DFT results

r2SCAN+rVV10 gives amorphous In12Si35Te53 (at.%) (remark: a learned potential made the glass) a density of 4.56 g/cm³.
r2SCAN+rVV10 predicts that amorphous (In2O3)0.307(HfO2)0.353(SnO2)0.248(WO3)0.092 (remark: a learned potential made the glass) has a Cahill-Pohl minimum thermal conductivity at 300 K of 0.86 W m⁻¹ K⁻¹, a Cahill-Pohl minimum thermal conductivity at high temperature of 0.95 W m⁻¹ K⁻¹, a longitudinal speed of sound of 4.70 km s⁻¹ and a transverse sound velocity of 2.40 km s⁻¹.
r2SCAN with HSE06's shift predicts that amorphous H25Si75 (ρ = 1.947 g/cm³) (remark: a learned potential made the glass; this method failed a lab check: refractive index) has a n(633 nm) of 3.499.
r2SCAN+rVV10 gives amorphous (B2O3)0.521(P2O5)0.188(CaO)0.291 (remark: a learned potential made the glass) a site-averaged B Born charge of 2.33 e, a site-averaged Ca Born charge of 2.45 e, a site-averaged O Born charge of -1.58 e and a site-averaged P Born charge of 3.46 e.